Simulation summary

With r2SCAN meta-GGA, we obtain for WSi2 (space group I4/mmm) (C11b structure, in biaxial tension in (001), equal strains in the plane, free along its normal) a Si–Si distance for the most elongated neighbor pair under 10% biaxial strain of 2.824 Å and a Si–Si distance for the most elongated neighbor pair under 12% biaxial strain of 2.864 Å. Calculations on CoSi2 (space group Fm-3m) (fluorite-type structure, in uniaxial strain normal to (111), lateral lattice held) with r2SCAN meta-GGA (remark: past the first instability in r2SCAN) yield an interatomic distance for the most elongated Si–Si neighbor pair under 27% tensile strain of 3.271 Å, an interatomic distance for the most elongated Si–Si neighbor pair under 30% tensile strain of 3.327 Å, an interatomic distance for the most elongated Si–Si neighbor pair under 33% tensile strain of 3.280 Å and an interatomic distance for the most elongated Si–Si neighbor pair under 33.8% tensile strain of 3.306 Å. Calculations on an ordered alloy with In on 1 of 16 Si sites in Si (space group #227) (neutral Si15In cell of symmetry F-43m, in tension along [111], other stresses relaxed) with r2SCAN meta-GGA yield an interatomic distance for the most elongated Si–Si neighbor pair under 0% tensile strain of 2.389 Å, an interatomic distance for the most elongated Si–Si neighbor pair under 1% tensile strain of 2.404 Å, an interatomic distance for the most elongated Si–Si neighbor pair under 2.5% tensile strain of 2.427 Å, an interatomic distance for the most elongated Si–Si neighbor pair under 5% tensile strain of 2.474 Å, an interatomic distance for the most elongated Si–Si neighbor pair under 7.5% tensile strain of 2.529 Å and an interatomic distance for the most elongated Si–Si neighbor pair under 10% tensile strain of 2.594 Å. With r2SCAN meta-GGA, we obtain for TiSi2 (space group Fddd) (C54 structure, axes b < a < c, in shear on (001) along [110], other stresses relaxed) a length of the most stretched Si–Si bond at 17.5% shear strain of 2.738 Å, a length of the most stretched Si–Si bond at 21% shear strain of 2.835 Å, a length of the most stretched Si–Si bond at 23.6% shear strain of 2.915 Å, a length of the most stretched Si–Si bond at 24.5% shear strain of 2.946 Å, a length of the most stretched Si–Si bond at 25.4% shear strain of 2.974 Å and a length of the most stretched Si–Si bond at 26.2% shear strain of 3.004 Å.